First-principles data

We ran PBE on Ni2Zr (Fd-3m, cubic) and found that its calculated band-gap energy is 0.00 eV. Experiment gives SbTe (P-3m1) a = 4.26, c = 23.9 Å (BiSe type). When SbTe (P-3m1, trigonal) is calculated with rVV10, the cell length a is 4.407 angstrom, the unit-cell edge length c is 24.17 angstrom, the density is 6.110 g/cm³ and the nearest-neighbor distance averaged over all atoms is 3.080 angstrom. We ran PET-OMat-S (machine-learned potential) on AlTiO3 (R3c, rhombohedral) and found that its bulk modulus is 192 GPa. We ran PBE on Ti2LaKO6 (Amm2, orthorhombic) (under +3.38% shear between [100] and [001]) and found that its nearest-neighbor distance averaged over all atoms is 2.051 angstrom, its d_min(K–first shell) is 2.749 angstrom and its longest K–X distance (X = first-shell neighbor) is 3.021 angstrom. When GaV6Si (Pm-3, cubic) (+1.5% (001) biaxial strain) is calculated with PBE, the average DOS within approximately ±0.2 eV of the Fermi level is 1.631 states/eV per atom, the highest spin moment of any atom is 0.000 μ_B, the ΔE vs. the undeformed cell is 4.822 meV/atom and the average in-plane normal stress (+ tensile, − compressive) is 3.532 GPa. When TiWIr2O8 (Pm, monoclinic) is calculated with PBE, the average DOS within approximately ±0.4 eV of the Fermi level is 0.402 states/eV per atom. When CoZnO2 (P3m1) (+1.2% biaxial strain in the (0001) plane) is calculated with PBEsol, the magnetic moment is 0.74 μB per atom. When PbPdSr4 (Pmn21, orthorhombic) is calculated with PBE, the cell length a is 5.344 angstrom, the unit cell dimension b is 8.324 angstrom, the unit-cell edge length c is 10.06 angstrom, the density is 4.931 g/cm³, the nearest-neighbor distance averaged over all atoms is 3.250 angstrom and the d_min(Pb–first shell) is 3.407 angstrom.